First-principles data

Zn2SeTe [P-4m2]; PET-OMat-S (machine-learned potential); C44: 31.20 GPa; Hill-averaged Poisson ratio: 0.290; longitudinal sound velocity vl (polycrystalline): 3.858 km/s; vt (polycrystal): 2.099 km/s; θD from the mean sound velocity: 233.7 K
W; DFT (PBEsol); C44: 149.9 GPa; vs lab value: C44 = 161 GPa (bcc, single crystal, 298 K)
V2SrBaO6 [P-6m2]; CHGNet 0.3.0 (machine-learned potential); C44: 4.81 GPa; Hill-averaged Poisson ratio: 0.381
Sr4As2O [I4/mmm]; SevenNet-0 (machine-learned potential); C44: 14.11 GPa; Hill-averaged Poisson ratio: 0.302; longitudinal sound velocity vl (polycrystalline): 3.908 km/s; vt (polycrystal): 2.081 km/s; θD from the mean sound velocity: 227.9 K
MgCdCu2O4 [P3m1]; SevenNet-0 (machine-learned potential); C44: 23.56 GPa
Cu2NiPt [R3m]; EAM (force field); C44: 43.48 GPa; Hill-averaged Poisson ratio: 0.349; longitudinal sound velocity vl (polycrystalline): 3.981 km/s; vt (polycrystal): 1.918 km/s; θD from the mean sound velocity: 279.0 K
Li3Pb [Fm-3m]; DFT (PBEsol); C44: 33.90 GPa; Hill-averaged Poisson ratio: 0.228
SiGe [P-3m1]; DFT (PBEsol); C44: 42.38 GPa
In3GaH12 [R-3m]; DFT-LDA; C44: 21.26 GPa; Hill-averaged Poisson ratio: 0.181; longitudinal sound velocity vl (polycrystalline): 4.558 km/s; vt (polycrystal): 2.844 km/s; θD from the mean sound velocity: 376.3 K
Pd; DFT (PBEsol); C44: 76.98 GPa; vs lab value: C44 = 71.7 GPa (single crystal, 300 K, adiabatic)
Al3ScO6 [R3]; MACE-MPA-0 (machine-learned potential); C44: 77.98 GPa; Hill-averaged Poisson ratio: 0.239; longitudinal sound velocity vl (polycrystalline): 8.737 km/s; vt (polycrystal): 5.116 km/s; θD from the mean sound velocity: 795.2 K
Zn7S2Se5 [R3m]; SevenNet-l3i5 (machine-learned potential); C44: 20.19 GPa; Hill-averaged Poisson ratio: 0.332; longitudinal sound velocity vl (polycrystalline): 4.407 km/s; vt (polycrystal): 2.209 km/s; θD from the mean sound velocity: 260.7 K